Computed values

* interstitial O in a stack of monoclinic HfO2(010) between TiN(001) electrodes, 2.3 Å inside the electrode from interface 1, 9.4×10¹³ per cm²: DFT-r2SCAN (remark: one site in one model; the defect moves or rebonds away from this site; not checked against measurements) formation energy with EF at the electrode Fermi level, relative to O2 molecules 0.09 eV
* Al occupying one Ti site in a stack of orthorhombic-phase Hf0.5Zr0.5O2 between (111)-oriented TiN electrodes, 6.3×10¹³ cm⁻² in the electrode's outermost atomic plane at interface 1, on a site with bonds to 3 N, 1 O and 1 Zr: DFT-HSE06 (remark: one site in one model; includes another atom's leaving its site; run without spin; a hybrid's energy for a metal is a doubtful reference; not checked against measurements) formation energy with EF pinned to the electrode's Fermi level, against fcc Al and hcp Ti 0.97 eV
* interstitial O in a heterostructure of monoclinic ZrO2(010) between TiN(001) electrodes carrying 5.5 extra O per square nanometre, inside the monoclinic ZrO2 film, 10.4 Å off the outer plane of electrode atoms at interface no. 1, 9.2×10¹³ defects per square centimeter: LAK (remark: one site in one model; the defect moves or rebonds away from this site; a lone defect's would differ; only one void was searched; not checked against measurements) formation energy with EF at the electrode Fermi level, relative to O2 molecules -0.53 eV
* C on O's site in a stack of monoclinic HfO2(001) between TaN(001) electrodes, 2.2 Å from the electrode's outer plane at interface 1, at a site bonded to 2 Hf + 1 Ta, 7.5×10¹³ per cm²: DFT-r2SCAN (remark: one site in one model; not checked against measurements) defect formation energy (DFE) at the electrode's EF, w.r.t. C(graphite) and molecular O2 5.13 eV